First-principles data

r2SCAN gives Y3ScO6 in R-3 a lowest optical phonon at the zone centre (negative if imaginary) of 108.1 cm⁻¹, a mean electronic relative permittivity of 3.857, a long-wavelength refractive index (mean over directions) of 1.964 and a birefringence (extraordinary less ordinary index) of -0.020. r2SCAN gives HfTi2N2 in Immm (at 10 GPa) a lowest optical phonon at the zone centre (negative if imaginary) of 159.6 cm⁻¹. PET-MAD-S 1.6 (machine-learned potential) gives SbSO in I4/mmm a lowest optical phonon at the zone centre (negative if imaginary) of -64.24 cm⁻¹. r²SCAN+D3(BJ) gives Sr2TeBr2 in R-3m (+1.5% uniaxial strain along [0001]) a lowest optical phonon at the zone centre (negative if imaginary) of 53.84 cm⁻¹. rVV10 predicts that 3R-niobium diselenide (+1% biaxial strain in the (0001) plane) has a lowest optical phonon at the zone centre (negative if imaginary) of 121.1 cm⁻¹. rVV10 gives Hf2SnSSe5 in Cm (+3% uniaxial strain along [010]) a lowest optical phonon at the zone centre (negative if imaginary) of 37.86 cm⁻¹. optB88-vdW predicts that HfSnSe3Te in P3m1 has a lowest optical phonon at the zone centre (negative if imaginary) of 25.69 cm⁻¹. r2SCAN gives BeZn4SeTe4 in Imm2 (+1% biaxial strain in the (100) plane) a lowest optical phonon at the zone centre (negative if imaginary) of 46.14 cm⁻¹, a mean electronic relative permittivity of 7.406 and a long-wavelength refractive index (mean over directions) of 2.721. MACE-MPA-0 (machine-learned potential) predicts that LaScNi2Sn2 in P-3m1 (+0.75% shear strain between [11-20] and [0001]) has a lowest optical phonon at the zone centre (negative if imaginary) of 59.79 cm⁻¹. r2SCAN gives ordered K2Te0.5Se0.5 in P4/mmm (on the lattice of Rb4TeSe) a lowest optical phonon at the zone centre (negative if imaginary) of 52.12 cm⁻¹. r2SCAN predicts that Nb2Ru in I4/mcm (on the lattice of Nb2Fe) has a lowest optical phonon at the zone centre (negative if imaginary) of 72.68 cm⁻¹. HISS predicts that RaCaSe2 in R-3m (on the lattice of RaPbSe2) has a lowest optical phonon at the zone centre (negative if imaginary) of 75.94 cm⁻¹.